First-principles data

We ran r²SCAN on PdPtZn (Pm) and found that its mean atoms-in-molecules (AIM) basin volume for Pd is 15.3 Å^3, its mean atoms-in-molecules (AIM) basin volume for Pt is 17.4 Å^3 and its mean atoms-in-molecules (AIM) basin volume for Zn is 10.6 Å^3.

We ran r²SCAN+rVV10 on monoclinic SrSb5 (C2/m) and found that its L* value is 87, its redness (a*) is -1, its b* value is -1 and its CIELAB chroma C* is 2.

When tetragonal LaHfIn6 (P4/mmm) is calculated with r²SCAN, the imaginary part of the dielectric constant due to interband transitions at 0.5 eV is 108, the imaginary part of the dielectric constant due to interband transitions at 0.75 eV is 55, the imaginary part of the dielectric constant due to interband transitions at 1 eV is 30, the imaginary part of the dielectric constant due to interband transitions at 1.25 eV is 25, the imaginary part of the dielectric constant due to interband transitions at 1.5 eV is 33 and the imaginary part of the dielectric constant due to interband transitions at 2 eV is 26.

When triclinic ScNpO4(OH)2 (P-1) is calculated with r²SCAN shifted to the HSE06 gap, the direct absorption edge (α = 1 μm⁻¹) is 3.28 eV, the computed energy difference ΔE (absorption onset minus band gap) is 0.29 eV, the direct absorption edge (α = 10 μm⁻¹) is 4.27 eV, the α at 589 nm (direct transitions only) is 0.00 per μm and the ideal solar cell efficiency η (thickness L = 0.5 μm, direct absorption) is 2.2 %.

We ran r²SCAN+rVV10 on monoclinic Hg2CdBr6 (C2/m) and found that its hull distance is 32 meV atom⁻¹, its cohesive energy is 1.98 eV atom⁻¹, its density is 5.90 g/cm^3 and its formation energy per atom including spin-orbit coupling is -0.674 eV atom⁻¹.

When triclinic Fe3Cr2Sb(PO4)6 (P1) is calculated with r²SCAN+U, the ratio of bulk modulus to shear modulus is 2.77, the longitudinal sound velocity is 7.45 km s⁻¹, the speed of sound (transverse waves) is 3.68 km s⁻¹, the mean sound speed is 4.13 km s⁻¹, the Debye characteristic temperature is 532 K and the minimum lattice thermal conductivity κ_min is 1.5 W/m·K.

When orthorhombic La3FeC3 (Cmcm) is calculated with r²SCAN, the mean Bader charge on lanthanum atoms is 1.47 e, the mean Bader charge on iron atoms is 0.41 e and the mean Bader charge on carbon atoms is -1.61 e.

When orthorhombic Mg2Ag8In (Imm2) is calculated with r²SCAN, the volume-normalized absorption cross section of a small nanosphere in water (400–700 nm) is 24 μm²/μm³ and the volume-normalized absorption cross section of a small nanosphere in water (700–1350 nm) is 1.6 μm²/μm³.